## Al4PAsSb2 in P3m1, #156
TASK results
hole effective mass (harmonic mean over directions): 0.313 mₑ

## Ir7NiTa4 in C2/m, #12, -1% (001) biaxial strain
PBEsol results
average volume per atom: 14.6 A^3/atom

## BeMgSi2As4 in I-4, #82
PBEsol results
minimum optical phonon frequency ω_min at the Γ point (imaginary modes negative): 84.64 cm^-1

## Mn3Fe5 in R32
HSE06 results
remark: doubtful: the cell and its end members may not have kept one structure
mixing energy relative to Mn and Fe in the Pm-3n structure: -588.6 meV per atom